Q: What does r²SCAN give for AlZn$_{2}$Zr$_{2}$ (space group Cmmm, no. 65)?
A: The net moment is 0.00 μB per atom.

Task: estimate the r²SCAN result for La2Zn2O5 (space group C2/c).
Answer: net moment 0.00 μB per atom